crystal & space group & functional & result \\
\hline
Ti3Rh2Cu2Al & #25 & DFT-PBEsol & N(E) within ~0.2 eV of EF 0.882 states/eV per atom \\
SnGe4Se3Te2 & #107 & DFT (r2SCAN) & electron effective mass m* 0.18 m_0 \\
MgZn2HgSe4 & #42 & hybrid DFT (HSE06) & relative energy E_rel (reference: I-4 ordering) 5.524 meV per atom \\
NbCo2Ir & Fm-3m & DFT (r2SCAN) & volume 13.7 Å³ per atom \\